First-principles data

Task: estimate the r²SCAN+rVV10 result for BaRh (P6₃/mmc, no. 194).
Answer: minimum Rh–Rh interatomic distance 2.53 Å and distance between the nearest barium and rhodium atoms 3.27 Å

Q: What does r²SCAN+U+rVV10 give for Fe₂Cl₃F (C2/m, no. 12)?
A: The distance between the nearest iron and fluorine atoms is 2.06 Å and the distance between the nearest iron and chlorine atoms is 2.44 Å.

Task: estimate the r²SCAN+rVV10 result for ordered CdTe₀.₂₅Se₀.₇₅ (Pmm2, no. 25).
Answer: distance between the nearest cadmium and selenium atoms 2.64 Å and distance between the nearest cadmium and tellurium atoms 2.79 Å

Task: estimate the r2SCAN meta-GGA result for Pb₅Ti₅O₁₄ (P1, no. 1).
Answer: distance between the nearest titanium and oxygen atoms 1.73 Å and distance between the nearest lead and oxygen atoms 2.42 Å

Q: What does r²SCAN+rVV10 give for ordered Sn₀.₅Ge₀.₅S (P2₁/m, no. 11)?
A: The distance between the nearest germanium and sulfur atoms is 2.45 Å and the distance between the nearest tin and sulfur atoms is 2.61 Å.

Task: estimate the r2SCAN meta-GGA result for Bi₂WO₆ (Aea2, no. 41).
Answer: distance between the nearest tungsten and oxygen atoms 1.79 Å and distance between the nearest bismuth and oxygen atoms 2.18 Å

Q: What does r²SCAN+rVV10 give for Nb₂CSe₂ (R3̄m, no. 166)?
A: The distance between the nearest niobium and carbon atoms is 2.24 Å and the distance between the nearest niobium and selenium atoms is 2.62 Å.

Q: What does r2SCAN meta-GGA give for Au₃SnP₇ (P2₁/m, no. 11)?
A: The minimum P–P interatomic distance is 2.19 Å, the distance between the nearest gold and phosphorus atoms is 2.43 Å and the distance between the nearest tin and phosphorus atoms is 2.64 Å.

Q: What does r2SCAN meta-GGA give for alpha-Cu₂P₂O₇?
A: The distance between the nearest phosphorus and oxygen atoms is 1.50 Å and the distance between the nearest copper and oxygen atoms is 1.91 Å.

Q: What does r2SCAN meta-GGA give for Ti₄C₃N (Pm3̄m, no. 221)?
A: The distance between the nearest titanium and carbon atoms is 2.15 Å and the distance between the nearest titanium and nitrogen atoms is 2.15 Å.

Q: What does r2SCAN meta-GGA give for Mo₆SbS₈ (R3̄, no. 148)?
A: The distance between the nearest molybdenum and sulfur atoms is 2.40 Å and the distance between the nearest antimony and sulfur atoms is 2.66 Å.

Q: What does r2SCAN meta-GGA give for Zr₂NiP₂ (P6₃/mmc, no. 194)?
A: The distance between the nearest nickel and phosphorus atoms is 2.17 Å and the distance between the nearest zirconium and phosphorus atoms is 2.61 Å.

Task: estimate the r2SCAN meta-GGA result for La₂MoO₆ (I4₁/acd, no. 142).
Answer: distance between the nearest molybdenum and oxygen atoms 1.78 Å and distance between the nearest lanthanum and oxygen atoms 2.37 Å

Task: estimate the r2SCAN meta-GGA result for ordered Sc₀.₂₅Al₀.₇₅N (Cm, no. 8).
Answer: distance between the nearest aluminum and nitrogen atoms 1.86 Å and distance between the nearest scandium and nitrogen atoms 2.01 Å

Q: What does r2SCAN meta-GGA give for Mn5Si3-type Ti₅Si₃?
A: The minimum Ti–Ti interatomic distance is 2.55 Å and the distance between the nearest titanium and silicon atoms is 2.56 Å.

Task: estimate the r²SCAN+rVV10 result for SrScP (P4/nmm, no. 129).
Answer: distance between the nearest scandium and phosphorus atoms 2.66 Å and distance between the nearest strontium and phosphorus atoms 3.28 Å